First-principles data

Q: What does HSE06 on r²SCAN geometries give for an O atom (bonded to 3 In and 1 Zn at 1.99 to 2.40 Å) in In-Zn-O in the amorphous phase (In:Zn at. ratio 1:2) (pristine structure from quench run 5) (remark: such values missed their lab check; a learned potential made the glass)?
A: The ¹⁷O quadrupole coupling constant (C_Q) is -2.03 MHz.